When BiInRb2Cl6 [R3] is calculated with GGA-PBEsol, the average high-frequency dielectric constant is 4.064 and the directionally averaged long-wavelength refractive index is 2.016.
When Zn5S4Se [R3m] is calculated with r2SCAN+rVV10 (remark: doubtful: it includes the strain energy of another functional's geometry), the formation energy is -0.96 eV atom⁻¹.
When Al3InP2Sb2 [C2] is calculated with SG4, the electron effective mass is 0.35 mₑ.
When V2Cr3 [I4/mmm] is calculated with MS0, the N(E) within ~0.2 eV of E_F is 0.658 states/eV per atom.
When Sr3Ca2ZnN3Cl3 [Cm] is calculated with vdW-DF-cx, the electron effective mass is 0.33 mₑ.
We ran HISS on SnGe3Se2Te2 [Cm] (remark: doubtful: it relaxed to a cell whose proportions differ from the given one's by over 8%) and found that its computed smallest direct gap is 1.014 eV and its direction-averaged hole mass m_h (harmonic mean) is 0.303 mₑ.
We ran GGA-PBEsol on CoTaO3 [R-3] (on the lattice of CoVO3) and found that its magnetic moment per atom is 0.40 Bohr magnetons per atom.
When Al5NAs4 [Imm2] is calculated with vdW-DF-C09, the average volume per atom is 20.2 Å³/atom.
We ran r2SCAN+D3(BJ) on montroydite (mercury monoxide) (+2% biaxial strain parallel to (001)) and found that its total energy per atom referenced to zero strain is 3.570 meV/atom and its half-trace of the in-plane stress tensor (compression negative) is 1.763 GPa.
When Zn2PbSnSeTe3 [Pm] is calculated with r2SCAN+rVV10, the direction-averaged hole mass m_h (harmonic mean) is 0.304 mₑ.
When Al2GaN3 [Imm2] (pressurized to 12 GPa) is calculated with BEEF-vdW, the average volume per atom is 10.4 Å³/atom.
We ran SevenNet-0 (machine-learned potential) on RhRbTe2 [R-3m] (remark: without LO-TO splitting) and found that its highest Γ-point phonon frequency is 129 cm^-1.
We ran GGA-PBEsol on MnFeO3 [R-3] and found that its formation energy is -1.55 eV atom⁻¹.
We ran HSE12 on InNi2PdSb [P3m1] (pressurized to 10 GPa) and found that its lowest Γ-point phonon frequency excluding acoustic modes (imaginary reported as negative) is 99.38 cm^-1.
When InSrSiH [P3m1] is calculated with LDA, the average volume per atom is 20.1 Å³/atom.
When Zn5AlV2 [C222] is calculated with PBEsol+DMFT, the largest local d moment surviving at long times in the paramagnet is 2.728 μ_B and the largest instantaneous d-electron local moment is 3.169 μ_B.
When InLaSi2 [P-3m1] is calculated with SCAN+rVV10, the N(E) within ~0.2 eV of E_F is 0.265 states/eV per atom.
When In3N2P [I-4m2] is calculated with r²SCAN, the N(E) within ~0.2 eV of E_F is 0.124 states/eV per atom.
When Ga3RuMg3Ge2 [P-62m] is calculated with r2SCAN+SOC, the N(E) within ~0.2 eV of E_F is 0.251 states/eV per atom.
We ran HSE06+D3(BJ) on Sc2Se3 [P-3m1] and found that its computed smallest direct gap is 2.798 eV and its direction-averaged hole mass m_h (harmonic mean) is 0.653 mₑ. As measured, Sc2Se3 (Fddd) has a band gap of 2.13 eV.
When GaRh2Si2 [C2/m] is calculated with r²SCAN, the average volume per atom is 14.6 Å³/atom.
When GaAlAsSb [Pmc21] (+1% biaxial strain in the (100) plane, other dimensions held) is calculated with SCAN0, the computed band-gap energy is 1.58 eV.
We ran HSE12s on Al2Pt3Mo [P4/mmm] and found that its N(E) within ~0.2 eV of E_F is 0.385 states/eV per atom.
When AuPdSr2N [P4/mmm] is calculated with r²SCAN, the N(E) within ~0.2 eV of E_F is 0.235 states/eV per atom, the basal-plane Drude plasma energy ħω_p is 1.271 eV, the orientation-averaged ρλ product is 64.00 10⁻¹⁶ Ω m² and the product of resistivity and electron mean free path in the ab plane is 95.96 10⁻¹⁶ Ω m².
We ran SevenNet-0 (machine-learned potential) on ZrHf2Sc9 [Immm] (uniaxially strained by -0.75% along [010]) and found that its lowest Γ-point phonon frequency excluding acoustic modes (imaginary reported as negative) is 48.68 cm^-1.
We ran HSE06 on CsK2AsO4 [I-42m] (at 5 GPa) and found that its computed band-gap energy is 5.80 eV.
We ran HSE06 on dimolybdenum trioxide [R-3c] (uniaxially strained by +1.5% along [11-20]) and found that its N(E) within ~0.2 eV of E_F is 0.106 states/eV per atom.
We ran HSE06 on BaAg2SiSe4 [I-42m] (+1% biaxial strain in the (001) plane) and found that its computed smallest direct gap is 1.948 eV, its total energy per atom referenced to zero strain is 1.177 meV/atom and its half-trace of the in-plane stress tensor (compression negative) is 0.721 GPa.
We ran PET-MAD-S 1.6 (machine-learned potential) on Be2HgSSe2 [P3m1] and found that its formation energy is -0.65 eV atom⁻¹.
When AgY3O6 [P2/m] is calculated with r²SCAN, the formation energy is -2.92 eV atom⁻¹.
When SnGe [Imm2] is calculated with GGA-PBEsol, the lowest Γ-point phonon frequency excluding acoustic modes (imaginary reported as negative) is 31.56 cm^-1.
When AlK3P2 [Ibam] (+0.8% biaxial strain parallel to (001)) is calculated with GGA-PBEsol (remark: doubtful), the static dielectric constant ε_0 is 11.4.